First-principles data

We ran r2SCAN+U on monoclinic AgFe2F3 (C2, no. 5) and found that its calculated band gap Eg is 2.5 eV.

When tetragonal Cs3PaO4 (I-4m2, no. 119) is calculated with DFT (r2SCAN), the D_calc is 5.99 g/cm3, the signed distance to the hull of all other phases (positive above) is 45 meV per atom and the cohesion energy is 4.97 eV/atom.

We ran DFT (r2SCAN) on cubic MgIrSb (F-43m, no. 216) and found that its bulk modulus B0 is 122 GPa.

We ran DFT (r2SCAN) on spinel Y2CdS4 and found that its average volume per atom is 25 Å³/atom.

We ran scattering in proportion to the density of states in r2SCAN with spin-orbit coupling on RaBa2Sb2 (P-3m1) (temperature: 300, doping: 20) and found that its thermopower at 300 K for electron doping of 10²⁰ cm⁻³ in the DOS scattering model is -52 uV/K and its Seebeck coefficient at 300 K and a hole concentration of 10²⁰ cm⁻³ (scattering rate proportional to the DOS) is 25 uV/K.

We ran hybrid DFT (HSE06) on monoclinic Bi3OF7 (Cm, no. 8) and found that its average volume per atom is 17 Å³/atom.

We ran r2SCAN+rVV10 on orthorhombic Tl2Cu2HfTe4 (Ibam, no. 72) and found that its ΔEf is -0.4 eV/atom.

We ran hybrid DFT (HSE06) on Mg2SiS4 (I-42m) and found that its calculated minimum vertical gap between the valence and conduction bands is 5.06 eV, its D_calc is 2.06 g/cm3 and its signed distance to the hull of all other phases (positive above) is 43 meV per atom.